elementary step *SiCl → *Cl + *Si on Rh(100) by rev-vdW-DF2 (remark: this method missed its lab check) → activation barrier from the adsorbed reactant 0.76 eV